[rVV10] Ti2Mo2S7Te (space group No. 156), Bi on the Ti site (Bi_Ti) (3-fold site), 1 out of 8 (remark: doubtful): total spin moment m_s of the cell = 1.327 μ_B